- ordered InSe0.25S0.75 (space group Pmn2_1): r2SCAN+rVV10 energy above the convex hull 143 meV per atom, cohesive energy Ec 3.36 eV/atom, mass per unit volume 4.36 g cm⁻³
- LaCr3(BO3)4 (space group R32): r2SCAN+U energy above the convex hull 8 meV per atom, mass per unit volume 4.40 g cm⁻³